Simulation summary

Calculations on a rhenium-for-silicon substitution (Re(Si)) in quartz (SiO2) (P3221, No. 154) (charge 0, spin 1/2, about C2 symmetry, nucleus: O with 1 Si at 1.63 Å and 1 Re at 1.86 Å, 1.86 Å from the atom with the most spin, mean of 2 alike) with PBEsol on HSE06 geometries yield a ¹⁷O hyperfine coupling (A_xx + A_yy + A_zz)/3 of 3.22 MHz, an axial component of the ¹⁷O hyperfine tensor, (A∥ − A_iso)/2 of -8.75 MHz, a quadrupolar coupling constant χ of oxygen-17 of -3.54 MHz and an atomic spin population (Voronoi partitioning) of 0.058 electrons.
With r2SCAN+rVV10, we obtain for NO on chlorinated monoclinic HfO2(-111) with 2.3 terminal and 6.9 bridging Cl per nm² (molecularly adsorbed at 0.76 per nm²) a Bader charge on the adsorbate (net, positive for electron loss) of 0.01 e, an E_vac(after adsorption) − E_vac(before adsorption) of -0.08 eV and a modulus of the adsorbate's Hirshfeld-projected spin magnetic moment of 0.96 μB.
With PBEsol ΔSCF on r2SCAN+rVV10 geometries, we obtain for a surface O atom (bonded to 2 La, and to Ti of the adsorbate; 0.1 Å below the adsorbate-free surface's top heavy atom) beside the adsorbed product of the step O-H* + Ti(NMe2)4 → O-Ti(NMe2)3* + HNMe2 on hydroxylated hexagonal La2O3(0001) (10.0 OH/nm²) (coverage = 0.83/nm2) (remark: its lab check passed, but had no case like this; one of several forms of this termination; the surface is metastable, as it has a lower form; the product may have lower forms; a little less sure, as it converged slowly) a BE(O 1s) relative to E_vac of the surface prior to adsorption (single-line experimental calibration) of 533.02 eV.
Calculations on a surface Al atom (bonded to 3 N, and to F of the adsorbate; 4.4 Å below the adsorbate-free surface's top heavy atom) beside reacted CF2 (split into C (on Al and N) and 2 × F (on Al)) on AlN(0001) with 3/4 ML of F (1 ML = one per top-layer Al atom) (coverage = 1.00/nm2) with PBEsol ΔSCF on r2SCAN+rVV10 geometries (remark: its lab check passed, but had no case like this; the slab has an unscreened polarization field; the slab's own field lowers the top's lines by roughly 0.55 eV against the substrate's; other products may be lower) yield an Al 2p3/2 binding energy shift relative to the substrate peak of 0.66 eV.
With rev-vdW-DF2, we obtain for the band of the bend of SiH bonded to three Rh (2 modes per cell) at the reacting site after the step SiH2Cl* → SiH2* + Cl* (earlier: SiH2Cl2 dissociates at its bond to Cl) on adsorbate-free Rh(111) (lateral cell size 1.0 nm²) (remark: not checked against measurements; the product may have lower forms) an I_IR per cell (E ⊥ surface) of 0.4 km/mol.
With r2SCAN+rVV10, we obtain for an O atom (in OH; bonded to H, and to Si of the surface) of reacted H2O2 (split into OH (on Ge and Si) and OH (on Si)) on bare Si0.5Ge0.5(100), with buckled dimers (p(2×2)) (coverage 0.82 per nm²) (remark: one random arrangement of the alloy; other products may be lower) an O–H bond length of 0.96 Å, a distance from adsorbate O to the bonded surface Si atom of 1.65 Å and a z coordinate relative to the highest non-hydrogen atom of the slab without adsorbate of 0.9 Å.
With HSE06, we obtain for Be on Si's site next to P on C's site in 4H-SiC (P63mc) (4H polytype, charge 0, spin 1/2, on the hexagonal site of Si and the quasi-cubic site of C, about C1 symmetry, nucleus: Si with 4 C at 1.86 to 1.90 Å, 4.56 Å from the atom with the most spin) an atomic spin population (Voronoi partitioning) of 0.013 electrons, a local s-channel spin population (PAW-sphere projection) of 0.001 electrons, a p-orbital spin population in the atom's PAW sphere of 0.007 electrons and a d-orbital spin population in the atom's PAW sphere of 0.004 electrons.
With r2SCAN with half a core hole, we obtain for the O atom (of those within 4 Å) whose 1s level changes most at an O vacancy (charge +2) in amorphous In-Zn-O with In:Zn = 1:2 (remark: such values missed their lab check; a learned potential made the glass; some sites aren't minima in HSE06; some sites include a lasting rearrangement of the glass) an O K-edge onset (σ = 0.25 Mb, 1 eV broadening, calibrated to expt. ZnO peak, avg. of 31 sites) of 531.25 eV, a 31-site minimum of the O K-shell photoabsorption threshold E_th (0.25 Mb crossing, 1 eV smearing, calibrated to the experimental ZnO peak position) of 530.29 eV, a maximum O K-edge absorption onset over 31 sites (cross-section threshold 0.25 Mb, 1 eV broadening, calibrated to the measured ZnO peak) of 532.07 eV, a 1σ(E_onset) for O K-edge absorption over 31 sites of 0.38 eV, a photon energy at which the O K-edge cross-section first reaches 0.25 Mb, averaged over the 3 sites bonded to 2 In and 1 Zn (1 eV broadening, calibrated to the measured ZnO peak) of 531.02 eV and a photon energy at which the O K-edge cross-section first reaches 0.25 Mb, averaged over the 8 sites bonded to 2 In and 2 Zn (1 eV broadening, calibrated to the measured ZnO peak) of 531.33 eV.
Calculations on Ag on Mg's site in MgO (Fm-3m) (charge +1, spin 1, about Oh symmetry, nucleus: Ag with 6 O at 2.15 Å, part of the defect and with the most spin) with r2SCAN on HSE06 geometries yield an atomic spin population (Voronoi partitioning) of 0.753 electrons.
Calculations on an O atom (bonded to 1 In, 1 Ga and 2 Zn; 3.52 Å from the defect) (the higher in coupling of 2 such) at interstitial H (charge +1; as a hydroxyl; nearest metals Ga at 2.4 Å, Ga at 2.5 Å, Zn at 2.8 Å, In at 3.4 Å and Zn at 3.5 Å) in amorphous In-Ga-Zn oxide (In:Ga:Zn = 1:3:6) with r2SCAN (remark: such values missed their lab check; a learned potential made the glass) yield an oxygen-17 quadrupolar coupling C_Q of -2.04 MHz and a η_Q of 0.68.
With harmonic transition-state theory on optB88-vdW//rev-vdW-DF2, we obtain for the reaction Hf(HN(CH3)2)Cp(NH)* → HfCp(NH)* + HN(CH3)2* on Hf/N-terminated HfN(100) (remark: the same calculation in rev-vdW-DF2 missed its lab check on barriers) a log10 k_fwd (s⁻¹) at 200 °C of 11.3, a log10 k_fwd (s⁻¹) at 300 °C of 11.6, a log10 k_fwd (s⁻¹) at 400 °C of 11.7 and a log10 of the reverse rate constant in s⁻¹ at 300 °C, per site at unit coverages of 4.8.
Calculations on a Ga atom (with a share of the trapped electrons; neighbours O at 1.89, 1.92 and 1.94 Å; nearest metal Zn at 2.46 Å; 1.58 Å from the defect) at an O vacancy holding one H (charge -1; as H on metal; the missing O was bonded to 1 Ga and 3 Zn; nearest metals Ga at 1.6 Å, Zn at 1.7 Å, Zn at 2.1 Å, Zn at 2.2 Å and Zn at 3.0 Å) in amorphous Ga-Zn-O with Ga:Zn = 1:5 with LAK on r2SCAN geometries (remark: such values missed their lab check; a learned potential made the glass; it may ionize in a larger cell; metals trap two of the electrons, and in HSE06 such forms are almost never as stable as charge +1) yield a C_Q(⁷¹Ga) of -20.0 MHz and a η_Q of 0.46.
Calculations on the reaction Cl(g) → Cl(surface) on Ge(111), with one Cl on each top Ge atom, after adsorbing 4.8 Cl per nm² (1.25 nm² cell) with r2SCAN+rVV10 (remark: this method missed its lab check on metals; a rebuilt layer, which a real surface needn't reach) yield an avg. reaction energy, zero to current coverage of -2.33 eV.
With HSE06, we obtain for a vanadium-for-gallium substitution in monoclinic Ga2O3 (Ga site with O coordination number 6 and average bond distance 2.00 Å, supercell moment 1 μB for charge +1, 2 μB for charge 0) a (0/+1) charge transition level above the VBM of 2.36 eV and a (0/+1) charge transition level below the CBM of 1.85 eV.
With DD-RSH-CAM, we obtain for a lead-for-aluminum substitution (Pb(Al)) in ordered In0.25Al0.75As (P-43m, No. 215) (alloy with an ordered atomic arrangement) (remark: this method missed its lab check) a most positive thermodynamically stable charge state of 1 e and a lowest stable charge state q of -1 e.
With HSE06 ΔSCF, we obtain for an O atom (bonded to 2 Ga at 1.84 to 1.93 Å and 1 In at 2.16 Å; 1.5 Å from the defect's centre; 6.6 Å into the amorphous InGa3Zn2O8 from the interface) at an O vacancy (charge +2; 6.5 Å into the amorphous InGa3Zn2O8 from the interface) in a stack of all-amorphous Al2O3-on-InGa3Zn2O8 stack (remark: atoms' shifts narrowly missed their lab check; one small model of the interface; includes a wider rearrangement of the stack; atoms move off their sites) an O 1s core-level shift relative to the same atom in the defect-free structure of 0.57 eV.
With HSE06, we obtain for a Hf atom (bonded to 7 O at 2.02 to 2.33 Å; 2.1 Å into the amorphous HfO2 from the SiO2/HfO2 interface nearest the channel's lower face) in a stack of La-doped HfO2/SiO2 dielectric stack on the (001) surface of silicon (remark: one small model of the interface) a ground-state Hf partial charge from intrinsic atomic orbitals of 1.47 e.
Calculations on Si2H6* → SiH3SiH2* + H* over Si-terminated CoSi2(111) in the presence of 5.4 SiCl per nm² (simulation cell of 1.12 nm² in the surface plane) with optB88-vdW//rev-vdW-DF2 (remark: the same calculation in rev-vdW-DF2 missed its lab check on clean surfaces' barriers; an adsorbed state may be short-lived) yield an E_a of the reverse step, with the products adsorbed apart as the reference of 1.21 eV.
Calculations on Cl on O's site next to Y on Zr's site in monoclinic ZrO2 (P21/c) (charge -1, spin 1/2, on the O site with 3 Zr at a mean 2.09 Å, about C1 symmetry, nucleus: Zr with 7 O at 2.06 to 2.29 Å, 3.11 Å from the atom with the most spin) with DD-PBE0 on HSE06 geometries (remark: hardly checked against measurements for such a metal; the orbital term is left out, and may be large; the isotropic part lacks core polarization) yield a ⁹¹Zr dipolar hyperfine term T (A∥ = a_iso + 2T) of -7.09 MHz.
With r2SCAN, we obtain for S on P's site at the Ga core of the 30° Shockley partial in GaP (F-43m, No. 216) (Burgers vector 1/6⟨112⟩, line along ⟨110⟩, glide plane (111), core structure: glide set, with its core atoms paired along the line, one defect per 15.4 Å of line) (remark: this method missed its lab check in Si; includes the potential of a charged line, which depends on the cell) a segregation energy to the dislocation with E_F at VBM + 0.42 eV, sign chosen so that positive means attraction of 0.41 eV and a segregation energy to the dislocation with E_F at VBM + 1.47 eV, sign chosen so that positive means attraction of 0.41 eV.
With r2SCAN+rVV10//rev-vdW-DF2, we obtain for Pt(PF3)* → Pt* + PF3* on the Si-terminated PtSi(011) surface (b < a < c setting) with 10.1 Si nm⁻² preadsorbed (simulation cell of 1.58 nm² in the surface plane) (remark: the same calculation in rev-vdW-DF2 missed its lab check on clean surfaces' barriers; the saddle has no imaginary mode on a rigid slab; it binds differently on the clean surface) a coverage-induced shift of the transition-state energy from its clean-surface value, both relative to the gas phase of -0.89 eV.
With HSE06 on r2SCAN geometries, we obtain for a Ga atom (bonded to 4 O; 3.89 Å from the defect) at interstitial H (charge -1; as a hydroxyl; nearest metals Ga at 2.3 Å, Zn at 2.4 Å, Ga at 2.5 Å, Ga at 2.5 Å and Zn at 2.7 Å) in amorphous Ga-Zn-O with Ga:Zn = 2:1 (remark: such values missed their lab check; a learned potential made the glass; metals trap two of the electrons; includes a lasting rearrangement of the glass) a C_Q(⁷¹Ga) of -21.7 MHz.
With LC-ωPBE-D3(BJ)/SMD//B3LYP-D4, we obtain for the reaction of H3PO4 with Si(OSiH3)F2–OSiH3 (model compound for SiO2) that cleaves the Si–O linkage in aqueous solution (4 additional explicit water molecules, 1 M etchant, associative mechanism) (remark: this method missed its lab check; the change with temperature is unreliable) a log10 of the Eyring rate constant per bond (s⁻¹) at 80 °C and 1 M etchant of 2.9 and a log10 of the Eyring rate constant per bond (s⁻¹) at 160 °C and 1 M etchant of 2.8.
With r2SCAN+rVV10, we obtain for a short-circuited Cu(111)/ZrO2(001)/Cu(111) capacitor with a polar Pca2_1 film (single-domain film of 8 cation layers, sharp interfaces, fcc Cu electrodes strained to the film lattice, P relative to cubic fluorite) (remark: the same calculation in HSE06 missed its lab check) an electron Schottky barrier height with polarization pointing toward the interface of 2.53 eV and a p-type SBH (polarization into the interface) of 1.87 eV.